1. VTeO4F in P21: r²SCAN+rVV10 net magnetic moment μ 0.00 μB/atom